pyrochlore Lu2Ti2O7 in Fd-3m, at 8 GPa by HSE03 -> calculated Eg (direct) 3.999 eV
AlNaTe2 in I4/mcm, -1.5% biaxial strain in the (001) plane by GGA-PBEsol -> mean atomic volume 27 Å³/atom
hexagonal La2O3 by GGA-PBE -> εs 30 [measured: static permittivity 30 (approximate value)]
Mg2O2SbSc in I4/mmm, at 4 GPa by GGA-PBE -> mean atomic volume 15 Å³/atom
CdMgO4Zn2 in P3m1, +1.5% biaxial strain in the (0001) plane by PBE+D3(BJ) -> calculated Eg (direct) 0.541 eV
AlGaInP3 in Imm2 by MACE-MPA-0 (machine-learned potential) -> ΘD (elastic) 383.5 K
Al5N8Sc3 in Pm by r²SCAN (remark: without LO-TO splitting) -> highest phonon wavenumber at q = 0 (without LO–TO splitting) 783 cm-1
zinc blende HgO by PW91 -> vL (polycrystal) 3.048 km/s, vt (polycrystal) 0.774 km/s, ΘD (elastic) 99.32 K
Ni6SbTe2 in I4mm by PET-MAD-S 1.6 (machine-learned potential) -> mean atomic volume 15 Å³/atom
GeSn in F-43m by GGA-PBE (remark: doubtful: it includes the strain energy of another functional's geometry) -> ΔEf 0.0 eV/atom
RuNiAl2 in P4/mmm by r²SCAN -> electronic DOS in a window of about ±0.2 eV centered on the Fermi energy 0.330 states/eV per atom, mean Fermi velocity ⟨vF⟩ 5.508 10⁵ m/s, Voigt–Reuss–Hill shear modulus 114.4 GPa, E_VRH 286.8 GPa, second-order elastic constant C11 314.6 GPa, second-order elastic constant C12 137.8 GPa
PbNi2O3 in Cmmm by r²SCAN -> electronic DOS in a window of about ±0.2 eV centered on the Fermi energy 0.387 states/eV per atom, spin polarisation in the vicinity of the Fermi level -32.91 %, largest on-site spin moment 0.582 μB
As2In6P3Sb in P3m1 by PET-OMAD-S (machine-learned potential) (remark: without LO-TO splitting) -> highest phonon wavenumber at q = 0 (without LO–TO splitting) 314 cm-1
Sc2O3 in R-3c, at 6 GPa by r²SCAN -> calculated band gap 5.0 eV [measured: Sc2O3 (Ia-3) at ambient pressure: band gap 6.0 eV (approximate)]
ReCl6 in R-3, at 6 GPa by DFT-LDA -> electronic DOS in a window of about ±0.2 eV centered on the Fermi energy 0.693 states/eV per atom, largest on-site spin moment 0.000 μB
Ca5Ni2Sb6 in Pbam by GGA-PBE -> ΔEf -0.6 eV/atom
AlGa4InP6 in R3, +2% biaxial strain in the (0001) plane, other dimensions held by GGA-PBEsol -> lowest optical phonon frequency at Γ (imaginary shown as negative) 70.66 cm-1
3R-CuInO2, +1% biaxial strain in the (10-10) plane by r²SCAN -> effective mass of electrons 0.48 m0
AlAsB3N3 in Pmm2 by PBE+D3(BJ) -> unit-cell edge length a 2.593 Å, cell length b 6.831 Å, length of lattice vector c 7.916 Å, calculated density 2.088 g/cm3, mean nearest-neighbour distance 1.512 Å
Hf2O10Zr3 in C2/m by GGA-PBE -> calculated band gap 3.4 eV
CoTi in Pm-3m, -1.5% biaxial strain in the (001) plane by GGA-PBEsol (remark: not the ground state; doubtful) -> electronic DOS in a window of about ±0.2 eV centered on the Fermi energy 1.166 states/eV per atom
C2TaV in R-3m by GGA-PBEsol -> second-order elastic constant C13 189.1 GPa, second-order elastic constant C33 591.7 GPa, second-order elastic constant C44 259.8 GPa, Poisson's ratio (Hill) 0.213, vL (polycrystal) 7.689 km/s, vt (polycrystal) 4.641 km/s
Hf2Cd in I4/mmm by GGA-PBE -> electronic DOS in a window of about ±0.2 eV centered on the Fermi energy 0.692 states/eV per atom, mean Fermi velocity ⟨vF⟩ 3.407 10⁵ m/s
zinc blende SiSn by GGA-PBEsol -> calculated Eg (direct) 0.624 eV
β-tridymite O2Si in P6_3/mmc, +1.6% uniaxial strain along [0001] by Vashishta (force field) -> lowest optical phonon frequency at Γ (imaginary shown as negative) -149.3 cm-1
Ca2O6SnTi in P4/mmm by MACE-MPA-0 (machine-learned potential) -> mean atomic volume 13 Å³/atom
NiPtSi4Ti2 in Pm by DFT-LDA -> shortest Ni–X distance (X in the first shell) 2.258 Å, distance from nickel to the furthest atom in its first coordination sphere 2.369 Å
rock salt InN in Fm-3m by revPBE -> Voigt–Reuss–Hill shear modulus 91.31 GPa, E_VRH 228.2 GPa, second-order elastic constant C11 235.8 GPa, second-order elastic constant C12 109.8 GPa, second-order elastic constant C44 117.1 GPa, Poisson's ratio (Hill) 0.249
Sc5InN6 in C2/m by GGA-PBEsol -> calculated band gap 0.3 eV
Cd3SSeTe in P3m1 by PET-OMat-S (machine-learned potential) (remark: without LO-TO splitting) -> highest phonon wavenumber at q = 0 (without LO–TO splitting) 249 cm-1
Ge3O8Sn in Immm by rigid-ion Morse (force field) -> mean atomic volume 10 Å³/atom
Ge3Hf2Sn in I-4m2 by r²SCAN (remark: doubtful: it includes the strain energy of another functional's geometry) -> ΔEf 0.2 eV/atom